DFT results

trigonal W₂V₂S₅Te₃ (space group No. 156), substitutional Mo on the W site (Mo_W) (next to 6 Te), 1 in 6 / r2SCAN+rVV10 / DOS near EF (about ±0.4 eV): 0.261 states/eV per atom / spin polarisation in the vicinity of the Fermi level: -7.02 % / net spin magnetic moment per cell: 5.875 μ_B / max. atomic spin moment ms: 1.109 μ_B
MgLa2Zn4Si3 (space group P-4m2), Ni substituting for Zn (site 3 of 3), 25% Ni / HSE06 / DOS near EF (about ±0.4 eV): 0.281 states/eV per atom
Bi3AsSe2 (space group C2/c), neutral Bi vacancy (site 2 of 2), 36-atom cell, from the pure elements / PBEsol / energy of formation: -0.06 eV
rhombohedral RbK₂SbBr₆ (space group No. 146), substitutional S on the Br site (S_Br) (site 2 of 2), 1 in 18 / r²SCAN / net spin magnetic moment per cell: 1 μ_B / max. atomic spin moment ms: 0.171 μ_B
monoclinic HfGe₃O₈ (space group No. 12), substitutional Ga on the Ge site (Ga_Ge) (site 2 of 2), 1 in 9 / r²SCAN / lattice parameter along the a axis: 9.036 angstrom / lattice constant b: 5.961 angstrom / unit-cell edge length c: 4.545 angstrom / average nearest-neighbor distance at the 6-coordinate dopant site: 1.976 angstrom / lattice volume change on a per-atom basis: 1.028 %
trigonal PtSnMoS₆ (space group No. 149), 2D form, 1 layer / rVV10 / cleaving energy: 0.40 J m-2
IrSi (space group P21/c), (100) surface, 4.2 Å film / MACE-MPA-0 (machine-learned potential) / specific surface energy: 1.62 J m-2
cubic Ti₃Ir (space group No. 225), (110) surface, 11.0 Å film / r²SCAN / specific surface energy: 2.15 J m-2
rhombohedral Ir₂Pd₃ (space group No. 166), (10-11) surface, 9.4 Å film / PBEsol / work function φ: 5.16 eV
orthorhombic Ru₂CoPtAl₄ (space group No. 65), neutral Pt on the Ru site (Pt_Ru), 32-atom cell, from the pure elements / PET-OMat-S (machine-learned potential) / energy of formation: -1.01 eV
Zr2Rh25 (space group I4/mmm), middle pair / HISS (remark: doubtful: it includes the strain energy of another functional's geometry) / pair binding energy (negative = bound): -0.272 eV
monoclinic Mg₂Ni₁₀AsP₃ (space group No. 5) / HSE06 / E_f: -0.45 eV per atom
SrCaAg (space group I4mm) / PBEsol / DOS near EF (about ±0.2 eV): 0.863 states/eV per atom / mean Fermi velocity ⟨vF⟩: 4.143 10⁵ m/s / shear modulus (VRH average): 13.19 GPa / Young's modulus (Voigt–Reuss–Hill average): 33.65 GPa / single-crystal elastic constant C11: 45.54 GPa / single-crystal elastic constant C12: 16.07 GPa
BaIrAl4 (space group Pmma) / r2SCAN+SOC (remark: doubtful: it includes the strain energy of another functional's geometry) / E_f: -0.60 eV per atom
tetragonal CrTaF₆ (space group No. 123) / r²SCAN / volume per atom: 16.1 Å^3/atom
monoclinic Zr₂CoGe (space group No. 11), (001) surface, 13.7 Å film / PBEsol / specific surface energy: 1.88 J m-2
Ca2SnTe3 (space group Immm) / HSE06 / E_f: -1.30 eV per atom
orthorhombic VMoC (space group No. 29) / r²SCAN / lattice parameter along the a axis: 5.911 angstrom / lattice constant b: 4.598 angstrom / unit-cell edge length c: 5.115 angstrom
tetragonal Ti₂Ni₂Al (space group No. 127) / r²SCAN / DOS near EF (about ±0.4 eV): 0.616 states/eV per atom
orthorhombic Cs₂PdS₂ (space group No. 71) / HSE06 / lattice parameter along the a axis: 3.707 angstrom / lattice constant b: 7.580 angstrom / unit-cell edge length c: 10.46 angstrom / ρ: 4.931 g/cm³ / average nearest-neighbour interatomic distance: 2.851 angstrom / minimum distance between any two atoms: 2.393 angstrom
C40 NbSi2 (space group P6422), (11-20) surface, 6.4 Å film / r2SCAN+SOC (remark: doubtful: it includes the strain energy of another functional's geometry) / specific surface energy: 2.11 J m-2
trigonal CsMnCrF₆ (space group No. 149) / PBEsol / max. atomic spin moment ms: 4.540 μ_B
tetragonal Co₂NiB (space group No. 82), (100) surface, 8.4 Å film / PBEsol+DMFT / max. long-lived d moment (PM state): 1.313 μ_B / maximum short-time (τ = 0) d-shell moment: 1.764 μ_B / quasiparticle mass renormalisation: 2.378
trigonal Ca₉Bi₃N₂ (space group No. 164), neutral C in an interstitial position (Cᵢ), 28-atom cell / r²SCAN / DOS near EF (about ±0.4 eV): 0.094 states/eV per atom